Simulation summary

HSE06 on r2SCAN+rVV10 geometries run on monoclinic P21/c ZrO₂ with 6.25% cation-site Fe doping and 1.56% of O sites vacant for charge compensation, fully relaxed, single Zr₃₀Fe₂O₆₃ SQS (remark: not checked against measurements) finished: calculated VBM–CBM gap (counting any defect levels) = 3.80 eV
HSE06 on r2SCAN+rVV10 geometries run on 6.25 cat.% Gd + 6.25 cat.% Sc co-doped tetragonal HfO₂ (P42/nmc) with compensating O vacancies on 3.12% of O sites, fully relaxed, single Hf₂₈Gd₂Sc₂O₆₂ SQS (remark: not checked against measurements; the tetragonal cell is distorted, and is tetragonal only on average; 4f levels left out) finished: calculated VBM–CBM gap (counting any defect levels) = 5.90 eV
r2SCAN+rVV10 run on 6.25 cat.% Y + 6.25 cat.% Ga co-doped tetragonal Hf₀.₅Zr₀.₅O₂ (P42/nmc) with compensating O vacancies on 3.12% of O sites, fully relaxed, single Hf₁₄Zr₁₄Y₂Ga₂O₆₂ SQS (remark: not checked against measurements) finished: calculated VBM–CBM gap (counting any defect levels) = 4.52 eV
HSE06 on r2SCAN+rVV10 geometries run on Hf₀.₅Zr₀.₅O₂ in the tetragonal P42/nmc phase with 6.25% tellurium substitution on the cation sublattice, fully relaxed, single Hf₁₅Zr₁₅Te₂O₆₄ SQS (remark: not checked against measurements) finished: calculated VBM–CBM gap (counting any defect levels) = 4.71 eV
DD-PBE0 on r2SCAN+rVV10 geometries run on perovskite SrTiO₃ with 1 Sr replaced by Na and 1 O by F in a supercell of 8 formula units, lowest-energy configuration found, relaxed to zero stress, space group Cm (remark: not checked against measurements) finished: calculated VBM–CBM gap = 3.59 eV
HSE run on Ge,Ti-codoped polar orthorhombic Hf₀.₅Zr₀.₅O₂ (Pca2₁) with 6.25% Ge and 6.25% Ti on the cation sites, fully relaxed, single Hf₁₄Zr₁₄Ge₂Ti₂O₆₄ SQS (remark: not checked against measurements; the polar phase is strongly distorted) finished: calculated VBM–CBM gap (counting any defect levels) = 5.02 eV
HSE run on Al/F co-substituted polar orthorhombic ZrO₂, Al at 6.25% of the cation sublattice and F at 3.12% of the anion sublattice, fully relaxed, single Zr₃₀Al₂O₆₂F₂ SQS (remark: not checked against measurements) finished: calculated VBM–CBM gap (counting any defect levels) = 5.63 eV
HSE run on HfO₂ in the monoclinic P21/c phase, La substituting on 6.25% of cation sites and F on 3.12% of anion sites, fully relaxed, single Hf₃₀La₂O₆₂F₂ SQS (remark: not checked against measurements) finished: calculated VBM–CBM gap (counting any defect levels) = 5.84 eV
HSE06 on r2SCAN+rVV10 geometries run on polar orthorhombic (Pca21) HfO2 with Al on 12.5% of the cation sites and F on 6.25% of the anion sites, stress-free, one quasi-random Hf28Al4O60F4 cell, uniform polarization reversal through the tetragonal structure (remark: a more distorted form of the stress-free polar phase is lower; the tetragonal structure is distorted) finished: calculated VBM–CBM gap (at the transition state) = 6.08 eV
HSE06 on r2SCAN+rVV10 geometries run on Ta/N co-substituted polar orthorhombic ZrO₂, Ta at 3.12% of the cation sublattice and N at 1.56% of the anion sublattice, fully relaxed, single Zr₃₁TaO₆₃N SQS (remark: not checked against measurements) finished: calculated VBM–CBM gap (counting any defect levels) = 4.91 eV
GGA-PBEsol run on polar orthorhombic (Pca21) HfO2 with Ca on 3.12% of the cation sites and compensating vacancies on 1.56% of the O sites, (111) film at -3% biaxial strain, one quasi-random Hf31CaO63 cell (remark: not checked against measurements) finished: calculated VBM–CBM gap (counting any defect levels) = 3.71 eV
HSE run on P42/nmc tetragonal ZrO₂, Li on 6.25% of cation sites, compensating O vacancies on 4.69% of O sites, fully relaxed, single Zr₃₀Li₂O₆₁ SQS (remark: not checked against measurements; the tetragonal cell is distorted, and is tetragonal only on average) finished: calculated VBM–CBM gap (counting any defect levels) = 5.58 eV
HSE06 on r2SCAN+rVV10 geometries run on Ruddlesden-Popper phase Sr₃Ti₂O₇, (001) film clamped to the lattice of LaNiO3, space group Ccce (remark: not checked against measurements) finished: calculated VBM–CBM gap = 3.68 eV
HSE06 on r2SCAN+rVV10 geometries run on GdScO₃ in the ilmenite (FeTiO3-type) structure, unstressed R3̄ structure (remark: not checked against measurements; the ilmenite-type cell's phonons weren't tested; 4f levels left out) finished: calculated VBM–CBM gap = 6.04 eV
HSE06 on r2SCAN+rVV10 geometries run on Yb-doped rocksalt AlN with 33.3% of the cation sites substituted, fully relaxed, single Al₃₂Yb₁₆N₄₈ SQS (remark: this method missed its lab check; 4f levels left out) finished: calculated VBM–CBM gap (counting any defect levels) = 2.69 eV
rev-vdW-DF2 with spin-orbit coupling run on a stack of MoSe2, WSe2 and MoSe2 (bottom to top) in AbA BcB CaC stacking, sites lettered from the bottom, anions in capitals, strained to a common lattice (remark: not checked against measurements) finished: calculated VBM–CBM gap = 0.94 eV